DFT results

r2SCAN+U predicts that Ba3Bi2FeO9 (space group P-3m1) (at 300 K) (remark: metallic, and in good metals electrons carry most of the heat; the lattice part leaves out scattering by electrons, so may be too high) has a lattice thermal conductivity κL in the a direction of 2.4 W m-1 K-1, a lattice thermal conductivity along the b axis of 2.4 W m-1 K-1 and a lattice thermal conductivity along the c axis of 2.1 W m-1 K-1.
r2SCAN meta-GGA predicts that Y₂CuGe₄O₁₂ (space group P1̄, no. 2) (T = 600 K) has a phonon thermal conductivity of 2.2 W m-1 K-1, an isotopically pure lattice thermal conductivity of 2.2 W m-1 K-1, a lattice thermal conductivity at a grain size of 100 nm of 1.9 W m-1 K-1, a lattice thermal diffusivity (D_lat) of 0.77 mm²/s, an isochoric heat capacity per unit volume of 2.85 MJ/(m³ K) and a Cv-weighted anharmonic phonon linewidth as % of frequency of 4.9.
r2SCAN meta-GGA gives TiSn(PO₄)₂ (space group P2₁/m, no. 11) (T = 600 K) a lattice thermal conductivity κL in the a direction of 1.7 W m-1 K-1, a lattice thermal conductivity along the b axis of 2.1 W m-1 K-1 and a lattice thermal conductivity along the c axis of 1.3 W m-1 K-1.
r2SCAN meta-GGA predicts that AuIrS2 (space group P63/mmc) (at 600 K) has a lattice thermal conductivity κL in the a direction of 17 W m-1 K-1, a lattice thermal conductivity along the b axis of 17 W m-1 K-1 and a lattice thermal conductivity along the c axis of 20 W m-1 K-1.